Computed values

crystal, symmetry, case, method, remark, result, expt.
Ba2 Bi2 Mg2 O1, I4/mmm, -, DFT-HSE06, -, calculated direct band gap 0.49 eV, -
"AlN: AlN with 1 C and 3 O added, and 1 Al and 2 N removed, in charge state −1, structure d1e511", -, -, our DFT code (PBEsol), -, relative energy (starting structure = 0) -2.61 eV, -
B6 Ba3 Rh7, F222, -, DFT-r2SCAN, -, ΔEf -0.52 eV atom⁻¹, -
Mo2 O11 P2, P21/m, -, r2SCAN+rVV10, -, ΔEf -2.20 eV atom⁻¹, -
MnO/NiO/Ag(100), -, -, PBE+U, -, electron work function 2.98 eV; energy of ordering 40.0 meV; thickness-integrated film stress -6.65 N/m; work of separation per unit area 0.479 J/m2, -
+0.8% strained C-terminated 3C-SiC(111) surface functionalized with ⅔ CN and ⅓ H, -, -, our DFT code (r2SCAN), -, Eea 8.61 eV, -
Cd1 F6 Pb1 Sn1, Cmcm, -, r2SCAN+rVV10, -, ΔEf -2.48 eV atom⁻¹, -
BaO2, Pnma, -, DFT-r2SCAN, -, ΔEf -2.06 eV atom⁻¹, BaO2 (I4/mmm): formation enthalpy -634 kJ/mol (298 K)
Lu1 O8 Sc1 V2, I-4m2, -, DFT-r2SCAN, -, net spin moment 0.00 μB/atom, -
La3 Pb1 (111), Pm-3m, -, DFT-PBE, -, surface energy γ 0.73 J/m2, -
Os(0001) surface at a temperature of 160 °C and a pressure of 100 Pa, -, -, VASP (RPBE), counted from water less hydrogen, ΔE(O*) 0.07 eV, -
O5 P1 Sb1, C2/c, -, DFT-r2SCAN, -, density 4.43 g/cc; E_coh 4.78 eV atom⁻¹, -
Li2Ca3S4, R-3m, Na on Ca's site, "the study of a defect (r2SCAN, against HSE06's band edges, with one trapped carrier's self-interaction removed)", -, defect formation energy at mid-gap under the most favorable growth conditions -0.41 eV, -
S1 Sb2 Se2, R-3m, -, r2SCAN+rVV10, -, density 5.50 g/cc; energy relative to the most stable decomposition products 24 meV/atom; E_coh 3.09 eV atom⁻¹, -
"Si: the Si(001) surface with 1 B, 1 Cl and 2 Si added, structure 846e45", -, -, DFT-r2SCAN, -, relative energy (starting structure = 0) -0.80 eV, -
r-BS, R-3m, (0001) surface, DFT-r2SCAN, -, surface energy γ 0.03 J/m2, -
gallium-doped germanium grown at 900 °C with a dopant concentration of 10^17.9 cm⁻³, -, -, our DFT code (r2SCAN), "in holes, at the solubility limit", log10 of the maximum achievable doping in cm⁻³ 20.94, -
Zn(OH)2, P21/c, -, r2SCAN+rVV10, -, net spin moment 0.00 μB/atom, -
TiNbPt8, R-3m, (0001) surface, "PET-MAD, on structures that it relaxed and DFT didn't", "on (0001), nearest to Pt", "energy barrier for dissociating gaseous H2O on the surface from a machine learning force field (MLFF), with structures optimised by the same model 0.56 eV; activation energy for H2O* dissociation (ML potential energies and geometries) 0.96 eV; MLIP transition-state energy for H2O dissociation on MLIP-relaxed structures 0.56 eV; MLIP energy of adjacent coadsorbed H2O fragments (MLIP-relaxed structures) 0.51 eV", -
B2 La1 Os2, Fddd, -, DFT-r2SCAN, -, ΔEf -0.52 eV atom⁻¹, -
As4 Cs1 F1 O6, P6/mmm, -, optB86b-vdW, -, mean atomic volume 18.9 Å^3/atom, -
As2 O7 Sr2, C2/m, -, DFT-r2SCAN, -, mean atomic volume 16.2 Å^3/atom, -
F1 I2 Lu2 N1, P-4m2, -, DFT-HSE06, -, calculated band gap 3.67 eV, -
Cd1 Ga2 S2 Se2, P21, -, HSE06+D3, -, calculated direct band gap 2.88 eV; density 4.82 g/cc; energy relative to the most stable decomposition products 5 meV/atom, -
half-Heusler HfPtGe, F-43m, -, r2SCAN+rVV10, -, net spin moment 0.00 μB/atom, -
Ba3 Ni1 Rh1, R3m, -, r2SCAN+rVV10, -, largest local moment 0.09 Bohr magnetons; μ0M 0.06 T; magnitude of the spin polarization at the Fermi level 6 %; energy by which FM order is favored over the best competing order 72 meV per magnetic atom, -
h-BN, P63/mmc, -, DFT-r2SCAN, -, ion-clamped dielectric constant (r²SCAN) 3.84, "electronic permittivity 4.95 (hexagonal, along a)"
Te3 Zr1, P21/m, -, r2SCAN+rVV10, -, density 6.64 g/cc; energy relative to the most stable decomposition products -15 meV/atom; E_coh 4.18 eV atom⁻¹; DOS at the Fermi level 0.29 per eV per atom, density 6.97 g/cm³
K2 Nb1 Te8 Zr11 (010), Pmma, -, DFT-r2SCAN, -, surface energy γ 0.23 J/m2, -
Ca1 O4 S1, I41/a, -, DFT-r2SCAN, -, density 3.31 g/cc; energy relative to the most stable decomposition products 51 meV/atom; E_coh 5.07 eV atom⁻¹, "Ca1 O4 S1 (Cmcm): cohesive energy 2887.8 kJ/mol (298 K, standard enthalpy of atomisation); Ca1 O4 S1 (anhydrite, Cmcm): density 3 g/cm³"
Rh4Ga3Sn2, R-3m, -, DFT-PBEsol, -, density 9.98 g/cc; DOS at the Fermi level 0.16 per eV per atom, -
La3 Ni4 Si4, I4mm, -, DFT-r2SCAN, -, net spin moment 0.00 μB/atom, -